{"compound": "CoPd2", "space_group": "C2/m", "system": "(100) surface, 9.7 Å film", "method": "HISS", "remark": "doubtful: it includes the strain energy of another functional's geometry", "surface energy [J/m²]": 1.57}
{"compound": "Co3FeSi4", "space_group": "R3", "system": "neutral vacancy on the Fe sublattice, 32-atom supercell, referenced to the pure elements", "method": "MACE-MPA-0 (machine-learned potential)", "defect formation energy [eV]": 1.48}
{"compound": "Au6Zr2Sc", "space_group": "C2/m", "method": "r2SCAN meta-GGA", "lattice constant a [Å]": 5.005, "lattice constant b [Å]": 15.52, "lattice constant c [Å]": 5.012, "density [g/cm³]": 13.83, "mean distance to the nearest neighbour [Å]": 2.875, "β of the conventional cell [°]": 119.6}
{"compound": "Sn4NiIr", "space_group": "P4/mmm", "method": "PBEsol+DMFT", "largest lasting moment of a d shell in the paramagnet [μB]": 0.033, "largest instantaneous moment of a d shell [μB]": 0.955, "mass enhancement of the quasiparticles": 1.054}
{"compound": "ZrYSe3", "space_group": "P21/m", "method": "r2SCAN+SOC", "energy of formation [eV per atom]": -1.80}
{"compound": "MgBaS2", "space_group": "Pmmn", "method": "DFT (PBEsol)", "mean electron mass [electron masses]": 0.49}
{"compound": "BiNi2ZrSc4", "space_group": "Fmmm", "method": "DFT (PBEsol)", "density of states within about 0.4 eV of the Fermi level [states/eV per atom]": 1.111}
{"compound": "HfTa2Mn3", "space_group": "P4/mmm", "system": "(110) surface, 4.3 Å film", "method": "HSE06 hybrid DFT", "theoretical band gap [eV]": 0.00}
{"compound": "GaTi2C MAX phase", "space_group": "P63/mmc", "system": "W-for-Ga substitution, 1 in every 8 substituted", "method": "HSE06 hybrid DFT", "remark": "doubtful: it includes the strain energy of another functional's geometry", "substitution energy [eV]": 3.38}
{"compound": "YCo4Sn6", "space_group": "I-42m", "system": "(001) surface, 9.3 Å film", "method": "r2SCAN+rVV10", "work function [eV]": 4.79}
{"compound": "Al2Pt3Sc", "space_group": "P63/mmc", "method": "r2SCAN+rVV10", "density of states within about 0.4 eV of the Fermi level [states/eV per atom]": 0.260}
{"compound": "AgF", "space_group": "P63/mmc", "system": "(10-10) surface, 5.3 Å film", "method": "HSE06 hybrid DFT", "remark": "doubtful: it includes the strain energy of another functional's geometry", "surface energy [J/m²]": 0.30}
{"compound": "Sc2CoAs", "space_group": "Amm2", "system": "P substituting for As, 1 in 6", "method": "r2SCAN meta-GGA", "substitution energy [eV]": -0.43}
{"compound": "Heusler AlCu2Hf", "system": "Ag-for-Cu substitution, 1 in every 16 substituted", "method": "DFT (PBEsol)", "density of states within about 0.4 eV of the Fermi level [states/eV per atom]": 0.299}
{"compound": "cubic OsBaO3", "system": "Ru-for-Os substitution, 1 in every 7 substituted", "method": "HSE06 hybrid DFT", "net spin moment of the cell [μB]": 14, "largest spin moment on one atom [μB]": 1.215}
{"compound": "AlY3C3", "space_group": "Pmma", "system": "Ga-for-Al substitution, 1 in every 4 substituted", "method": "DFT-LDA", "remark": "doubtful: it includes the strain energy of another functional's geometry", "substitution energy [eV]": -0.14}
{"compound": "PtIrGe", "space_group": "F-43m", "system": "neutral Pt self-interstitial, 24-site supercell", "method": "DFT-LDA", "density of states within about 0.4 eV of the Fermi level [states/eV per atom]": 0.337}
{"compound": "SnGe3", "space_group": "R-3m", "system": "Si substituting for Sn, 1 in 8", "method": "BEEF-vdW", "remark": "doubtful: it includes the strain energy of another functional's geometry", "substitution energy [eV]": 0.11}
{"compound": "Sn2SrBa2Sb4(010) surface", "space_group": "C2/m", "system": "10.7 Å thick film", "method": "DFT-LDA", "remark": "doubtful: the gap is so narrow that the bands may be crossed or inverted", "theoretical band gap [eV]": 0.10}
{"compound": "Sn2AuPd3Sb6", "space_group": "R-3", "system": "Cd-for-Pd substitution, 1 in every 6 substituted", "method": "r2SCAN meta-GGA", "lattice constant a [Å]": 9.417, "lattice constant c [Å]": 11.48, "mean distance from the doped site to its 6 nearest neighbours [Å]": 2.917, "change in volume per atom [%]": 2.777}
{"compound": "ordered InP0.75Sb0.25", "space_group": "Pmm2", "system": "neutral vacancy on the Sb sublattice, 32-site supercell", "method": "r2SCAN meta-GGA", "theoretical gap between filled and empty levels [eV]": 0.032}
{"compound": "Na3Ba3SbBi2", "space_group": "P31m", "system": "neutral Bi self-interstitial, 27-site supercell", "method": "B1WC", "remark": "doubtful", "theoretical widest gap near the Fermi level [eV]": 0.465, "theoretical gap between filled and empty levels [eV]": 0.465, "net spin moment of the cell [μB]": 1}
{"compound": "Al2ZnBa(11-20) surface", "space_group": "R-3m", "system": "6.5 Å thick film", "method": "HSE06 hybrid DFT", "density of states within about 0.2 eV of the Fermi level [states/eV per atom]": 0.411}
{"compound": "Ag3PS4", "space_group": "Pmn21", "system": "Nb-for-Ag substitution (site 1 of 2), 1 in every 12 substituted", "method": "rev-vdW-DF2", "remark": "doubtful: it includes the strain energy of another functional's geometry", "substitution energy [eV]": 0.01}